{"formula": "BaZn(SO₄)₂", "sg": "#147", "xc": "r2SCAN+SOC", "valence-band spin splitting [meV]": 0.00, "valence-band linear Rashba/Dresselhaus spin-splitting coefficient [eV Å]": 0.00, "conduction-band spin splitting [meV]": 0.00, "spin-splitting coefficient α for conduction electrons [eV Å]": 0.00}
{"formula": "hafnium aluminum boride Hf₃AlB₈", "sg": "#191", "xc": "r2SCAN", "smallest boron–boron separation d_min [angstrom]": 1.79, "shortest Al–B bond length [angstrom]": 2.41, "shortest Hf–B bond length [angstrom]": 2.49}
{"formula": "gallium oxide", "sg": "#60", "xc": "r2SCAN", "mh* along c [m_e]": 2.8, "hole eff. mass (b direction) [m_e]": 3.4, "hole effective mass along a [m_e]": 4.5}
{"formula": "intermetallic Fe₆AlSn", "sg": "#123", "xc": "r2SCAN", "tin 5p occupation number per atom": 3.3, "Sn 5p-band center vs. EF (occupied states) [eV]": -4.27}
{"formula": "BaRhTeO₆", "sg": "#149", "xc": "r2SCAN shifted to the HSE06 gap", "ordinary refractive index at 589 nm": 2.66, "refractive index for 589 nm light polarised parallel to the c-axis": 2.07}
{"formula": "intermetallic ScRuCu₂", "sg": "#123", "xc": "r2SCAN", "intraband plasma frequency [eV]": 3.82, "RMS Fermi velocity [×10⁵ m/s]": 3.92, "product of electrical resistivity ρ and carrier mean free path λ [×10⁻¹⁶ Ω m²]": 14.2, "smallest principal plasma frequency [eV]": 3.80, "max. plasma freq. [eV]": 3.86, "resistivity–mean free path product along the best axis [×10⁻¹⁶ Ω m²]": 14.1}
{"formula": "ZrTiCo11", "sg": "Imm2", "xc": "r2SCAN", "elastic modulus c11 [GPa]": 320, "elastic modulus c12 [GPa]": 143, "elastic modulus c13 [GPa]": 128, "elastic modulus c22 [GPa]": 320, "elastic modulus c23 [GPa]": 111, "elastic modulus c33 [GPa]": 321}
{"formula": "intermetallic BaPdBi₂", "sg": "#63", "xc": "r2SCAN+rVV10", "density of states at the Fermi level with spin-orbit coupling [per eV per atom]": 0.35}
{"formula": "strontium nickel germanide Sr₂Ni₉Ge", "sg": "#65", "xc": "r2SCAN", "intraband plasma frequency [eV]": 2.98, "RMS Fermi velocity [×10⁵ m/s]": 2.63, "product of electrical resistivity ρ and carrier mean free path λ [×10⁻¹⁶ Ω m²]": 16.4, "smallest principal plasma frequency [eV]": 2.70, "max. plasma freq. [eV]": 3.43, "resistivity–mean free path product along the best axis [×10⁻¹⁶ Ω m²]": 13.4}
{"formula": "yttrium gold telluride YAuTe₂", "sg": "#8", "xc": "r2SCAN+rVV10", "elastic modulus c11 [GPa]": 54.0, "elastic modulus c12 [GPa]": 18.6, "elastic modulus c13 [GPa]": 15.2, "elastic modulus c22 [GPa]": 77.0, "elastic modulus c23 [GPa]": 22.7, "elastic modulus c33 [GPa]": 62.3}
{"formula": "barium calcium gold silicide BaCaAu₅Si₂", "sg": "#123", "xc": "r2SCAN", "density of electronic states at εF [per eV per atom]": 0.28}
{"formula": "potassium lanthanum scandium telluride K₃LaSc₂Te₆", "sg": "#12", "xc": "r2SCAN+rVV10", "shortest Sc–Te bond length [angstrom]": 2.97, "shortest La–Te bond length [angstrom]": 3.19, "shortest K–Te bond length [angstrom]": 3.37}
{"formula": "Sc2W2C3", "sg": "C2/m", "xc": "r2SCAN", "average atomic basin volume of scandium from Bader analysis [Å3]": 9.9, "average atomic basin volume of tungsten from Bader analysis [Å3]": 16.5, "average atomic basin volume of carbon from Bader analysis [Å3]": 12.8}
{"formula": "calcium vanadium fluoride CaVF₅", "sg": "#14", "xc": "r2SCAN+U shifted to the HSE06 gap", "refractive index in the long-wavelength limit": 1.47, "high-frequency dielectric constant ε∞": 2.17, "refractive index at 589 nm": 1.48, "double refraction at long wavelengths": 0.045, "optical birefringence at 589 nm": 0.048, "Abbe no.": 69}
{"formula": "PH₄At", "sg": "#129", "xc": "r2SCAN shifted to the HSE06 gap+SOC", "ordinary refractive index at 589 nm": 2.35, "refractive index for 589 nm light polarised parallel to the c-axis": 2.40}
{"formula": "cobalt iron fluoride CoFe₂F₈", "sg": "#121", "xc": "r2SCAN+U", "first-order pressure coefficient of the electronic gap [meV/GPa]": -33.9, "calculated volume deformation potential of the band gap aV [eV]": 3.70, "calculated hydrostatic deformation potential of the lowest direct gap (dE/d ln V) [eV]": 3.71, "d ln M/d ln V": 0.06, "bulk modulus [GPa]": 109}
{"formula": "TiGe₂O₆", "sg": "#15", "xc": "r2SCAN", "main component Vzz of the EFG tensor at Ti [×10²¹ V/m²]": -2.68, "ηQ(Ti)": 0.72, "size of the Ti NMR quadrupolar coupling CQ [MHz]": 16.0, "maximum titanium nuclear quadrupole resonance (NQR) frequency [MHz]": 3.24, "main component Vzz of the EFG tensor at Ge [×10²¹ V/m²]": 3.01, "ηQ(Ge)": 0.48}
{"formula": "cesium rubidium copper phosphide Cs₃RbCu₂P₂", "sg": "#6", "xc": "r2SCAN+rVV10", "phosphorus 3p occupation number per atom": 4.7, "DOS-weighted average of E − E_VBM over occupied P 3p states [eV]": -1.79}
{"formula": "NaBiCd2Cl8", "sg": "P2/m", "xc": "r2SCAN shifted to the HSE06 gap+SOC", "optical absorption edge at 1 μm⁻¹ (direct transitions only) [eV]": 3.48, "calculated absorption edge offset above Eg [eV]": 0.16, "optical absorption edge at 10 μm⁻¹ (direct transitions only) [eV]": 3.50, "direct contribution to the absorption coefficient at 589 nm [per μm]": 0.00, "ideal solar cell efficiency η (thickness L = 0.5 μm, direct absorption) [%]": 1.3}
{"formula": "calcium manganese vanadium oxide Ca₂MnVO₇", "sg": "#8", "xc": "r2SCAN+U", "average atomic basin volume of calcium from Bader analysis [Å3]": 12.5, "average atomic basin volume of manganese from Bader analysis [Å3]": 7.6, "average atomic basin volume of vanadium from Bader analysis [Å3]": 7.5, "average atomic basin volume of oxygen from Bader analysis [Å3]": 17.1}
{"formula": "intermetallic Ca₂MnIr₃", "sg": "#166", "xc": "r2SCAN", "manganese 3d occupation number per atom": 5.6, "Mn 3d-band center vs. EF (occupied states) [eV]": -3.00, "iridium 5d occupation number per atom": 8.3, "Ir 5d-band center vs. EF (occupied states) [eV]": -2.55}
{"formula": "Ni₃Cr₂V(PO₄)₆", "sg": "#146", "xc": "r2SCAN+U", "phosphorus 3p occupation number per atom": 1.0, "P 3p-band center vs. EF (occupied states) [eV]": -5.67, "oxygen 2p occupation number per atom": 5.0, "O 2p-band center vs. EF (occupied states) [eV]": -3.58}
{"formula": "intermetallic Au₄Zn₃In", "sg": "#51", "xc": "r2SCAN", "interband ε2 at 3 eV": 6.6, "interband ε2 at 5 eV": 3.0}
{"formula": "intermetallic W₂RhPt", "sg": "#123", "xc": "r2SCAN", "reflectance at 450 nm [%]": 59, "reflectance at 550 nm [%]": 61, "reflectance at 633 nm [%]": 62, "reflectance at 650 nm [%]": 62}